Computed values

WMoO6 (space group P4mm), biaxially strained by +1.5% in the (001) plane; LAK; strain energy Es: 7.550 meV/atom; mean in-plane stress σ∥ (positive = tensile): 5.809 GPa
Mo2W2TaC5 (space group P3m1), +1.5% shear, axes [0001] and [1-100]; PET-OMAD-S (machine-learned potential); strain energy Es: 1.544 meV/atom; τ_shear: 3.141 GPa
TiHfSrBaO6 (space group F-43m), biaxially strained by -1.6% in the (001) plane; DFT-PBEsol (remark: doubtful); strain energy Es: 8.877 meV/atom
PbCdTe2 (space group C2/m), -1.5% biaxial strain in the (001) plane, other dimensions held; DFT-PBE; strain energy Es: 5.016 meV/atom; mean in-plane stress σ∥ (positive = tensile): -1.656 GPa